Simulation summary

Compound & Case & Theory & Remark & Result \\
\hline
gas-phase formation of SiBr$_3$NHNH$_2$ and HBr from SiBr$_4$ and N$_2$H$_4$ by protonolysis & - & PBE0-D3(BJ)//ωB97X-D3(BJ) & - & reaction enthalpy at 298 K 6.1 kJ/mol \\
gas-phase reaction OCHNCO → NCHO + CO & - & ωB97M-V//PBE0-D3(BJ) & not checked against measurements & reaction enthalpy at 298 K 349.8 kJ/mol \\
gas-phase reaction HfCp2Cl2 + SiH3NHSiH3 → Hf(N(SiH3)2)Cp2Cl + HCl & second reactant: a molecular model of an imide bridge; surface modeled: silicon nitride & PW6B95-D3(BJ)//ωB97X-D3(BJ) & not checked against measurements & reaction enthalpy at 298 K 78.0 kJ/mol \\
gas-phase reaction SiF3N(CH3)2 → CH3NCH2 + SiHF3 & - & RPBE//PBE0-D3(BJ) & not checked against measurements & reaction enthalpy at 298 K 122.4 kJ/mol \\
the gas-phase reaction SiF3(NEtMe) → SiF3(NHMe) + C2H4 & - & ωB97M(2)//PBE0-D3(BJ) & not checked against measurements & reaction enthalpy at 298 K 79.3 kJ/mol \\
gas-phase reaction V(NiPr2)4 → V(NHiPr)(NiPr2)3 + propene & - & r²SCAN-D4//PBE0-D3(BJ) & not checked against measurements & reaction enthalpy at 298 K 20.1 kJ/mol \\
gas-phase reaction Ta(OtBu)5 + HF → TaF(OtBu)4 + tBuOH & - & PBE0-D3(BJ) & not checked against measurements & reaction enthalpy at 298 K -52.3 kJ/mol; reaction entropy at 298 K and 1 bar 68 J/(mol K) \\
gas-phase reaction AlH2F → AlHF + H & - & optB88-vdW//PBE0-D3(BJ) & not checked against measurements & reaction enthalpy at 298 K 342.4 kJ/mol \\
gas-phase reaction SnH3(OiPr) → SnH4 + Me2CO & - & PBE0-D3(BJ) & not checked against measurements & reaction enthalpy at 298 K 61.5 kJ/mol; reaction entropy at 298 K and 1 bar 145 J/(mol K) \\
gas-phase reaction V(OMe)4 + NH3 → V(NH2)(OMe)3 + MeOH & - & ωB97M-V//PBE0-D3(BJ) & not checked against measurements & reaction enthalpy at 298 K 45.8 kJ/mol; Gibbs energy of reaction at 298 K and 1 bar 39 kJ/mol; Gibbs energy of reaction at 500 K and 1 bar 33 kJ/mol; Gibbs energy of reaction at 700 K and 1 bar 25 kJ/mol \\
gas-phase reaction Sn(OtBu)4 → Sn(OH)(OtBu)3 + Me2C=CH2 & - & ωB97M-V//PBE0-D3(BJ) & not checked against measurements & reaction enthalpy at 298 K 71.2 kJ/mol; Gibbs energy of reaction at 298 K and 1 bar 8 kJ/mol; Gibbs energy of reaction at 500 K and 1 bar -37 kJ/mol; Gibbs energy of reaction at 700 K and 1 bar -82 kJ/mol \\
bimolecular gas-phase abstraction step H + GeCl$_4$ → GeCl$_3$ + HCl & - & r²SCAN-D4//ωB97X-D3(BJ) & - & reaction enthalpy at 298 K -54.7 kJ/mol \\
gas-phase reaction AlH2(CH2CHCH2) → AlH2 + CH2CHCH2 & - & RPBE//PBE0-D3(BJ) & not checked against measurements & reaction enthalpy at 298 K 249.2 kJ/mol \\
gas-phase silylation Al(CH3CH(CH3)O)(CH3)2 + SiH4 → Al(SiH3)(CH3)2 + CH3CH(CH3)OH & - & PW6B95-D3(BJ)//ωB97X-D3(BJ) & not checked against measurements & reaction enthalpy at 298 K 141.0 kJ/mol \\
the gas-phase reaction Ge(NEt2)4 → GeH(NEt2)3 + EtN=CHMe & - & PBE0-D3(BJ) & not checked against measurements & reaction enthalpy at 298 K 96.9 kJ/mol; reaction entropy at 298 K and 1 bar 218 J/(mol K) \\
gas-phase reaction cyclo[CH2CH2CH2CH2CH2] → cyclo[CH2CH2CH2CH2CH] + H & - & r²SCAN+rVV10//PBE0-D3(BJ) & - & reaction enthalpy at 298 K 375.0 kJ/mol \\